HfO2/SiO2 on Si0.75Ge0.25(001) pseudomorphically strained to Si, Si atom (bonded to 2 Ge at 2.40 Å and 1 Si at 2.40 Å; 0.0 Å from the defect's centre; 0.3 Å into the Si0.75Ge0.25 from the Si0.75Ge0.25/SiO2 interface at the channel's lower face) at a Si dangling bond (backed by two Ge and one Si) (charge -1; 0.3 Å into the Si0.75Ge0.25 from the Si0.75Ge0.25/SiO2 interface at the channel's lower face) in a stack; HSE06 ΔSCF (remark: atoms' shifts narrowly missed their lab check; one small model of the interface; the alloy is an ordered stand-in; the frozen core made Si's shifts 12% too large in test molecules); core-level Si 2p binding-energy shift (relative to the same atom without the defect) -1.36 eV
Ru(0001)-p(2×2)-O (θ = 1/4, hcp sites), surface O atom (bonded to Ru, and to Si of the adsorbate; 0.9 Å above the adsorbate-free surface's top heavy atom) beside reacted SiI4 (split into ISi (on O and Ru) and 3 × I (on Ru)), adsorbed at a surface density of 0.99 × 10¹⁴ per cm²; PBEsol ΔSCF on r²SCAN+rVV10 geometries (remark: its lab check passed, but had no case like this; other products may be lower); core-level O 1s binding energy (from the Fermi level, calibrated to one measured line) 529.58 eV
amorphous ternary oxide containing indium and zinc in a mole ratio of 1 to 5, O atom (bonded to 1 In and 3 Zn; 3.60 Å from the defect) at an O vacancy holding one H (charge -1; as H on metal; the missing O was bonded to 1 In and 3 Zn; nearest metals Zn at 1.8 Å, Zn at 2.2 Å, In at 2.3 Å, Zn at 2.5 Å and Zn at 3.1 Å); HSE06 on r²SCAN geometries (remark: such values missed their lab check; a learned potential made the glass; it may ionize in a larger cell; metals trap two of the electrons, and in HSE06 such forms are almost never as stable as charge +1); quadrupole coupling C_Q of ¹⁷O -2.70 MHz
O at a subsurface interstitial site of Si-terminated tetragonal WSi2(112), 4.8 O/nm² adlayer (4 per cell), weakest-bound atom placed in its most stable position 2.15 to 4.3 Å beneath the surface, all others adsorbed; rev-vdW-DF2; largest displacement of a host atom (in the cell, from all its O atoms together) 0.48 Å; strain energy of the host lattice (in the cell, from all its O atoms together) 2.59 eV
[Mo(H2O)6]³⁺(aq) + F⁻(aq) ⇌ [MoF(H2O)5]²⁺(aq) + H2O; LC-ωPBE-D3(BJ)/SMD//B3LYP-D4 with no outer waters (remark: the same calculation in ωB97M-V/SMD missed its lab check; the method's mean absolute error on like measurements is 8.8 log units); log10 of the binding constant at 25 °C 21.0
pair of neutral P and Sn atoms in vacuum, collision: head-on, energy: CM frame, electronic state: lowest found; scalar-relativistic MP2 (remark: not checked against measurements); distance of closest approach (at 1 eV) 1.786 Å; distance of closest approach (at 3 eV) 1.707 Å; distance of closest approach (at 10 eV) 1.547 Å; distance of closest approach (at 30 eV) 1.323 Å; distance of closest approach (at 100 eV) 1.036 Å; distance of closest approach (at 300 eV) 0.800 Å
a-GeS2, reaction Ge-S + HF → Ge-F + H-S of one molecule with one Ge-S bond, one site chosen for a low-lying TS, d(Ge–S) = 2.35 Å, ∠Ge–S–Ge = 83°, 2 S on the attacked Ge, 2 Ge on the leaving S; r²SCAN on r²SCAN+rVV10 geometries (remark: barely checked against measurements; a learned potential made the glass; probably about 0.2 eV too low, to judge by coupled cluster on molecules; the attacked bond doesn't fully break); transition-state energy (relative to the free gas and the empty glass) 0.15 eV; activation barrier (from the molecule's lowest state beside the bond) 0.31 eV
baddeleyite-type hafnia, As substituting for Hf, μ_tot(q = +1) = 0 μB, μ_tot(q = 0) = 1 μB; HSE06 + one-dimensional multiphonon theory (remark: one charge is never the lowest (negative U); from an extrapolated curve; other routes probably dominate; depends on where the coupling is taken; such values missed their lab check badly, and real capture can be far faster); direct multiphonon capture cross-section at 300 K (electron capture at charge +1) 3.6e-16 cm²; direct multiphonon capture cross-section at 150 K (electron capture at charge +1) 4.1e-16 cm²; direct multiphonon capture cross-section at 450 K (electron capture at charge +1) 4.1e-16 cm²; direct multiphonon capture coefficient at 300 K (electron capture at charge +1) 3.4e-09 cm³/s; activation energy of the capture cross-section near 300 K (electron capture at charge +1) 0.00 eV
gas-phase dissociative electron attachment e⁻ + Mo(PhEt)(CO)3 → Mo(PhEt)(CO)2⁻ + CO, PhEt: ethylbenzene; B2GP-PLYP-D3(BJ)//ωB97X-D3(BJ) (remark: not checked against measurements); thermochemical threshold energy at 0 K 1.06 eV
underdense amorphous InGaZnO4 of density 5.53 g/cm³, In atom (neighbours O at 2.10, 2.11 and 2.11 Å; nearest metal Zn at 2.74 Å; 2.06 Å from the defect) with the most spin in its sphere at an O vacancy holding one H (charge 0; as H on metal; the missing O was bonded to 2 In, 1 Ga and 1 Zn; nearest metals Zn at 1.6 Å, In at 2.1 Å, In at 2.7 Å, Ga at 3.2 Å and Zn at 3.5 Å); HSE06 on r²SCAN geometries (remark: not checked against measurements; a learned potential made the glass; this method's Ga and In couplings were 30 to 70% too small in two measured radicals; the isotropic part lacks core polarization; this form is never the stable one in HSE06); isotropic ¹¹⁵In hyperfine coupling 5264 MHz; principal ¹¹⁵In hyperfine value (smallest in size) 5157 MHz; principal ¹¹⁵In hyperfine value (middle in size) 5160 MHz; principal ¹¹⁵In hyperfine value (largest in size) 5474 MHz
gaseous ZnCl2(NCMe), name: (acetonitrile)dichlorozinc; PBE0-D3(BJ)//ωB97X-D3(BJ) (remark: not checked against measurements); vertical ionization energy 9.94 eV; adiabatic ionization energy 9.37 eV; adiabatic electron affinity (the anion is in loosely held pieces) 1.04 eV; anion vertical detachment energy (the anion is in loosely held pieces) 2.88 eV
the transition state of the gas-phase abstraction Ru(cymene)(tmm) + H → Ru(cyclo[C(CH(CH2)(CH3))CHCHC(CH3)CHCH])(tmm) + H2, doublet path; cymene: p-cymene, tmm: trimethylenemethane; ωB97X-D3(BJ); C-H distance (breaking bond) 1.40 Å; C-H Mayer bond order (breaking bond) 0.43; H-H distance (forming bond) 0.92 Å; H-H Mayer bond order (forming bond) 0.56